First-principles data

compound; system; method; remark; mean H-O ICOHP for added hydrogen bonded to 1 O [eV]; ICOBI_avg (H–O) for added H with 1 H–O bonds
(0001) surface of α-Al2O3 with 15.3 HF per nm² adsorbed on the clean surface; 1.37 nm² supercell; r2SCAN+rVV10; "a rebuilt layer, which a real surface needn't reach; from a provisional projection"; -9.27; 0.74